HSE06 on r2SCAN geometries predicts that an O atom (bonded to 4 In; 3.91 Å from the defect) at interstitial H (charge +1; as a hydroxyl; nearest metals Zn at 2.3 Å, Zn at 2.5 Å, In at 2.6 Å, Zn at 2.9 Å and In at 2.9 Å) in amorphous In-Zn oxide (In:Zn = 1:1) (remark: such values missed their lab check; a learned potential made the glass) has a quadrupole coupling C_Q of ¹⁷O of -2.14 MHz. r2SCAN+rVV10 gives WF6 adsorbed on bare Pd(111) (coverage 0.95 per nm², intact) a net Bader charge on the adsorbate of -0.25 e and a work function change on adsorption of 0.16 eV.